DFT results

Crystal; Case; Functional; Remark; Result
As on Si's site with added H near the interface of HfO2/SiO2 on Si0.75Ge0.25(001) strained to Si; 3.1 Å into the Si0.75Ge0.25 from interface 1, the upper (001) face of Si0.75Ge0.25 against SiO2; r2SCAN meta-GGA; "one site in one model; not checked against measurements"; binding energy with respect to atomic H (positive = exothermic binding), q = +1 → +1 1.02 eV
N on Si's site with added H near the interface of pseudomorphic Si0.75Ge0.25 on Si(001); 3.1 Å into the Si0.75Ge0.25 from interface 1; HSE06 hybrid DFT; "one site in one model; not checked against measurements"; "binding energy with respect to atomic H (positive = exothermic binding), q = 0 → 0 2.96 eV; H BE w.r.t. isolated atom (Fermi level at Si₀.₇₅Ge₀.₂₅ VB maximum, positive = bound) 2.86 eV; binding energy relative to an isolated H atom with the Fermi level at midgap of Si₀.₇₅Ge₀.₂₅ (positive = bound) 2.96 eV; H binding energy Eb (free-atom reference, positive if bound, EF at the Si₀.₇₅Ge₀.₂₅ CBM) 2.64 eV"
H-decorated C_Si near the interface of SiO₂ on 4H-SiC(112̄0); 2.3 Å into the 4H-SiC from interface 1; HISS; "one site in one model; not checked against measurements"; "binding energy with respect to atomic H (positive = exothermic binding), q = 0 → 0 2.07 eV; binding energy relative to an isolated H atom with the Fermi level at midgap of 4H-SiC (positive = bound) 2.07 eV; binding energy relative to an isolated H atom with the Fermi level at the conduction band minimum of 4H-SiC (positive = bound) 2.58 eV"
C_O-H complex near the a-SiO₂/a-InGaZnO₄ interface; 1.2 Å into the amorphous SiO2 from interface 1; HSE06 hybrid DFT; "one site in one model; includes a wider rearrangement of the stack; an unsure charge correction; the passivant doesn't stay bonded at the defect; the defect moves or rebonds away from this site; not checked against measurements"; binding energy with respect to atomic H (positive = exothermic binding), q = +4 → +4 2.21 eV
O vacancy near the Si₄O₅N₂-on-Si(001) interface after H addition to the defect; 1.5 Å into the amorphous Si4O5N2 from interface 1; HSE06 hybrid DFT; "one site in one model; the passivant doesn't stay bonded at the defect; not checked against measurements"; "energy required to remove H as a free atom with EF at the top of the Si valence band 2.53 eV; E_bind (isolated H atom reference, EF = EV + Eg/2 of Si, > 0 if bound) 1.97 eV; energy gained on binding a free hydrogen atom when the Fermi level lies at the conduction band minimum of silicon 2.21 eV"
Si_Hf-H complex near the a-HfO₂/a-InGaZnO₄ interface; 2.6 Å into the amorphous HfO2 from interface 1; r2SCAN meta-GGA; "one site in one model; includes a wider rearrangement of the stack; not checked against measurements"; binding energy of H relative to a free H atom (positive if bound), Fermi level at the VBM of amorphous InGaZnO₄ 4.97 eV
Si on Ga's site with added H near the interface of amorphous Al2O3 on β-Ga2O3(-201); 2.3 Å into the β-Ga2O3 from interface 1; r2SCAN meta-GGA; "one site in one model; its depth differs with its charge; not checked against measurements"; "binding energy (positive if bound) relative to a free H atom (Fermi level at the VBM of β-Ga2O3) 4.47 eV; binding energy (positive if bound) relative to a free H atom (Fermi level at mid-gap of β-Ga2O3) 2.96 eV; binding energy (positive if bound) relative to a free H atom (Fermi level at the CBM of β-Ga2O3) 1.45 eV"
C_O-H complex near the a-HfO₂/a-InGa₃Zn₂O₈ interface; 6.8 Å into the amorphous InGa3Zn2O8 from interface 2; HSE06 hybrid DFT; "one site in one model; the defect moves or rebonds away from this site; an unsure charge correction; the passivant doesn't stay bonded at the defect; includes a wider rearrangement of the stack; not checked against measurements"; "binding energy of H relative to a free H atom (positive if bound), Fermi level at the VBM of amorphous InGa₃Zn₂O₈ 5.12 eV; hydrogen binding energy (positive when bound, relative to the free atom) for a midgap Fermi level in amorphous InGa₃Zn₂O₈ 3.68 eV"